DFT results

Calculations on the O_C-Ga_Si complex in 4H-carborundum (4H crystal, complex on hexagonal (h) silicon and cubic (k) carbon sites, Q = 0, electron spin 1/2, roughly C1 geometry) with HSE06 hybrid DFT yield a net spin on all the C atoms of 0.20 electrons, a net spin on all the Ga atoms of 0.04 electrons, a net spin on all the O atoms of 0.10 electrons and a net spin on all the Si atoms of 0.67 electrons.

With HSE06 hybrid DFT, we obtain for the La_Zr-C_O complex in hafnium zirconate (Pc, No. 7) (polar orthorhombic polymorph, (001) planes occupied alternately by hafnium and zirconium, net charge 0, electron spin 1/2, at the oxygen position averaging 2.11 Å from 1 Hf and 2 Zr, symmetry close to C1) a net spin on all the C atoms of 0.69 electrons, a net spin on all the Hf atoms of 0.01 electrons, a net spin on all the La atoms of 0.02 electrons, a net spin on all the O atoms of 0.25 electrons and a net spin on all the Zr atoms of 0.03 electrons.